Calculated properties

- otherwise clean Si(001)-2×1, band of the bend of GeH bonded to three Si (2 modes per cell) at the reacting site before the step H* + H* → H2(g) (at the two atoms of one dimer (Si-H and Ge-H)), 2.4 nm² cell: PBEsol (remark: not checked against measurements; rough, from few k-points) absolute IR intensity A per cell (E ∥ surface, both directions summed) 370 km/mol
- a-SiO<sub>2</sub> surface at a coverage of 4.1 OH/nm², band of the O-H stretch of hydrogen-bonded OH bonded to Si (the lower in wavenumber of 2 such; one mode per cell) at the reacting site before the step O-SiHCl2* + H2O → O-SiHCl(OH)* + HCl (earlier: SiHCl3 binds at O-H and loses Cl as HCl), slab model with a cell area of 1.5 nm²: r²SCAN+rVV10 (remark: not checked against measurements; one small patch, and a learned potential made the glass) out-of-plane IR intensity per cell 0.0 km/mol